- MgAl$_{2}$O$_{4}$ (Fd-3m, no. 227), (111) face, spinel structure, 18.7 Å slab, relaxed in the 1×1 cell, a corrugated cut whose sides interlock by 0.65 Å, with Mg outermost on one side and O on the other, on the side cut with Mg outermost, for the O atom 0.99 Å below the outermost atom: r2SCAN (remark: may depend on the slab's thickness) distance from oxygen to the closest aluminum atom (lesser of 2 distinct values) 1.824 Å, minimum O–Al separation (largest of its 2 different values) 1.923 Å, atomic moment μ$_{at}$ 0.00 μ_B